| Crystal | Space group | System | Method | Computed band gap [eV] |
|---|---|---|---|---|
| GaY₂SbN₄ | P3m1 | pressurized to 3 GPa | r2SCAN+rVV10 | 0.00 |